Calculated properties

compound & space group & case & theory & result \\
\hline
Mg$_{3}$CdN$_{2}$I$_{2}$ & Cmm2, orthorhombic & uniaxial ε_[010] = +2.4%, ε$_{⊥}$ = 0 & GGA-PBEsol & mean nearest-neighbour distance 2.283 angstrom; distance from magnesium to the closest atom in its first coordination shell 2.057 angstrom; largest Mg–ligand distance in the first coordination shell 2.067 angstrom \\
Ge2Ga2Te5 & P-3m1 & on the lattice of Ge2Sb2Te5 & rVV10 & mean nearest-neighbour distance 2.936 angstrom; mean distance between the gallium site and the 6 closest atoms 3.057 angstrom \\
Sr$_{2}$CoO$_{2}$I$_{2}$ & - & 2D slab & GGA-PBEsol & mean nearest-neighbour distance 2.534 angstrom; vertical height h between the lowest and highest atoms 6.543 angstrom; a-axis length 4.031 angstrom; mean distance between the cobalt site and the 4 closest atoms 2.016 angstrom \\
Sr$_{2}$ZrTiO$_{6}$ & Pmna, orthorhombic & same cell size and shape as Sr$_{2}$HfZrO$_{6}$ & GGA-PBE & mean nearest-neighbour distance 2.162 angstrom; mean distance between the titanium site and the 6 closest atoms 2.045 angstrom \\
ZnMnTe$_{2}$ & Pmmm, orthorhombic & same cell size and shape as CdMnTe$_{2}$ & GGA-PBEsol & mean nearest-neighbour distance 2.914 angstrom; mean distance between the zinc site and the 6 closest atoms 2.922 angstrom \\
GaAl5P6 & Cm & -2.4% uniaxial strain along [010], other dimensions held & GGA-PBEsol & mean nearest-neighbour distance 2.341 angstrom; distance from aluminum to the closest atom in its first coordination shell 2.341 angstrom; largest Al–ligand distance in the first coordination shell 2.359 angstrom \\
BaTiO$_{3}$ (barium metatitanate) & Pm$\bar{3}$m, cubic & same cell size and shape as BaSnO$_{3}$ & GGA-PBEsol & mean nearest-neighbour distance 2.232 angstrom; mean distance between the titanium site and the 6 closest atoms 2.062 angstrom \\
CuTaS$_{3}$ & Pnma, orthorhombic & ε$_{biax}$ = +2.4% in the (001) plane, all other strains zero & GGA-PBEsol & mean nearest-neighbour distance 2.278 angstrom; distance from sulfur to the closest atom in its first coordination shell 2.263 angstrom; largest S–ligand distance in the first coordination shell 2.706 angstrom \\